First-principles data

r2SCAN predicts that the (010) surface of BaAg5Ga2 in Immm (11.3 Å film) has a mean distance to the nearest neighbour of 2.717 Å, a distance between the film's outermost nuclei of 9.947 Å and a shortest distance between two atoms of 2.552 Å.

r2SCAN predicts that the (001) surface of Ta2Mo2C3 in C2/m (10.4 Å film) has a mean distance to the nearest neighbour of 2.081 Å, a distance between the film's outermost nuclei of 8.625 Å and a shortest distance between two atoms of 1.973 Å.

r2SCAN predicts that the (010) face of orthorhombic SrLaIr2Ge4 in Amm2 (slab thickness = 11.0 Å) has a mean distance to the nearest neighbour of 2.625 Å, a distance between the film's outermost nuclei of 9.167 Å and a shortest distance between two atoms of 2.393 Å.

r2SCAN gives the (11-20) face of rhombohedral elemental ruthenium (Ru) in R-3m (slab thickness = 6.7 Å) a mean distance to the nearest neighbour of 2.561 Å, a distance between the film's outermost nuclei of 5.197 Å and a shortest distance between two atoms of 2.525 Å.

PBEsol gives a (11-20)-oriented film of terbium diboride (TbB2) (around 8 angstroms thick, outermost terbium swapped out for lutetium) a mean distance to the nearest neighbour of 2.018 Å, a height between the outermost atoms of 6.566 Å and a distance from a replaced site to the nearest atom of the rest of the film of 2.684 Å.

r2SCAN predicts that the (311) face of fluorite-type PtSn2 (slab thickness = 7.8 Å) has a mean distance to the nearest neighbour of 2.688 Å, a distance between the film's outermost nuclei of 6.563 Å and a shortest distance between two atoms of 2.623 Å.

r2SCAN predicts that the (110) face of L10 PdCd (slab thickness = 6.4 Å) has a mean distance to the nearest neighbour of 2.781 Å, a distance between the film's outermost nuclei of 4.541 Å and a shortest distance between two atoms of 2.723 Å.

r2SCAN predicts that the (10-10) face of hexagonal Ti6PtTe2 in P-62m (slab thickness = 12.5 Å) has a mean distance to the nearest neighbour of 2.664 Å, a distance between the film's outermost nuclei of 10.69 Å and a shortest distance between two atoms of 2.454 Å.

r2SCAN predicts that the (001) face of monoclinic Ba8CuGa2 in C2/m (slab thickness = 15.0 Å) has a mean distance to the nearest neighbour of 3.399 Å, a distance between the film's outermost nuclei of 15.84 Å and a shortest distance between two atoms of 3.282 Å.

HSE06 predicts that the (11-20) face of trigonal AlBNP in P3m1 (slab thickness = 4.7 Å) has a mean distance to the nearest neighbour of 1.678 Å, a distance between the film's outermost nuclei of 3.597 Å and a shortest distance between two atoms of 1.404 Å.

r2SCAN gives the (100) face of tetragonal ordered ZrIn0.5Al0.5 in I4/mmm (slab thickness = 4.3 Å) a mean distance to the nearest neighbour of 2.930 Å, a distance between the film's outermost nuclei of 2.487 Å and a shortest distance between two atoms of 2.928 Å.

r2SCAN predicts that the (001) face of monoclinic Fe2IrRh6 in C2/m (slab thickness = 19.3 Å) has a mean distance to the nearest neighbour of 2.626 Å, a distance between the film's outermost nuclei of 17.42 Å and a shortest distance between two atoms of 2.586 Å.

r2SCAN predicts that the (010) surface of AgCu2GaS4 in Pmn21 (12.7 Å film) has a mean distance to the nearest neighbour of 2.256 Å, a distance between the film's outermost nuclei of 10.74 Å and a shortest distance between two atoms of 2.189 Å.

PBEsol predicts that a (100)-oriented film of platinum monoboride (PtB) (around 8 angstroms thick, outermost platinum swapped out for palladium) has a mean distance to the nearest neighbour of 1.873 Å, a height between the outermost atoms of 5.612 Å and a distance from a replaced site to the nearest atom of the rest of the film of 2.071 Å.

r2SCAN predicts that the (110) face of tetragonal LaYAg2 in P4/mmm (slab thickness = 10.3 Å) has a mean distance to the nearest neighbour of 3.025 Å, a distance between the film's outermost nuclei of 8.068 Å and a shortest distance between two atoms of 2.951 Å.

PBEsol gives the (110) face of monoclinic FeIr2Ni8 in C2/m (slab thickness = 6.8 Å) a mean distance to the nearest neighbour of 2.413 Å, a distance between the film's outermost nuclei of 6.184 Å and a shortest distance between two atoms of 2.374 Å.

r2SCAN gives the (100) face of orthorhombic Zr3CoGe2 in Pnma (slab thickness = 16.0 Å) a mean distance to the nearest neighbour of 2.525 Å, a distance between the film's outermost nuclei of 15.74 Å and a shortest distance between two atoms of 2.360 Å.

HSE06 gives the (010) face of monoclinic iron(II) diphosphate (Fe2P2O7) in P2_1/c (slab thickness = 14.7 Å) a mean distance to the nearest neighbour of 1.614 Å, a distance between the film's outermost nuclei of 13.80 Å and a shortest distance between two atoms of 1.499 Å.

r2SCAN predicts that the (100) face of orthorhombic trinickel boride (Ni3B) in Cmcm (slab thickness = 4.1 Å) has a mean distance to the nearest neighbour of 1.987 Å, a distance between the film's outermost nuclei of 2.672 Å and a shortest distance between two atoms of 1.948 Å.

r2SCAN gives the (100) face of monoclinic RhPt8Al2 in C2/m (slab thickness = 13.3 Å) a mean distance to the nearest neighbour of 2.588 Å, a distance between the film's outermost nuclei of 12.01 Å and a shortest distance between two atoms of 2.493 Å.

r2SCAN predicts that the (11-20) surface of La2FePdO6 in R-3 (5.6 Å film) (remark: not the ground state) has a mean distance to the nearest neighbour of 1.980 Å, a distance between the film's outermost nuclei of 4.776 Å and a shortest distance between two atoms of 1.756 Å.

r2SCAN predicts that the (110) face of tetragonal TaPt8 in I4/mmm (slab thickness = 5.9 Å) has a mean distance to the nearest neighbour of 2.710 Å, a distance between the film's outermost nuclei of 3.875 Å and a shortest distance between two atoms of 2.706 Å.

HSE06 predicts that the (010) face of monoclinic InGaBP3 in Cm (slab thickness = 9.1 Å) has a mean distance to the nearest neighbour of 2.124 Å, a distance between the film's outermost nuclei of 7.964 Å and a shortest distance between two atoms of 1.915 Å.

r2SCAN gives the (10-10) face of trigonal In2AlPAs2 in P-3m1 (slab thickness = 10.0 Å) a mean distance to the nearest neighbour of 2.557 Å, a distance between the film's outermost nuclei of 9.690 Å and a shortest distance between two atoms of 2.430 Å.